Calculated properties

Crystal  Symmetry  Case  Method  Result
Cd2MgZnSeTe3  Pm  1 + 1 superlattice  DFT (PBE)  mean distance from Zn to its 4 nearest neighbours 2.652 Å; mean distance from Mg to its 4 nearest neighbours 2.764 Å
Zn3Cd3S2Se2Te2  Pc  2 + 2 superlattice  DFT (PBE)  mean distance from Zn to its 4 nearest neighbours 2.527 Å; mean distance from Cd to its 4 nearest neighbours 2.696 Å
ordered Mg0.25Zn0.25Cd0.5O  Pm  m/n superlattice, m = 2, n = 2  DFT (PBE)  mean distance from Zn to its 4 nearest neighbours 2.028 Å; mean distance from Mg to its 4 nearest neighbours 2.015 Å